Calculated properties

## AgAl (P-6m2), (11-20) surface, 7.4 Å film
GGA-PBEsol results
remark: doubtful: it includes the strain energy of another functional's geometry
surface energy: 1.0 J/m²

## PdCoNi5AgIn4 (#25)
DFT-LDA results
density of electronic states g(E) within roughly 0.4 eV on either side of the Fermi level: 0.877 states/eV per atom
spin polarisation near the Fermi level: -13.35 %
largest on-site spin moment: 0.712 Bohr magnetons

## GeSi2N4 (#11), (010) surface, 5.9 Å thick
rev-vdW-DF2 results
E_vac − E_CBM: 4.8 eV

## SiGe (#25), neutral Si monovacancy (next to 3 Ge and 1 Si), 32-site supercell, μ_Ge at the Ge-rich limit
AM05 results
remark: doubtful: it includes the strain energy of another functional's geometry
defect formation energy: 3.2 eV